DFT results

[MACE-MPA-0 (machine-learned potential)] Ta₃Nb₂VAsP₅ (Cm): volume = 15.5 Å³ per atom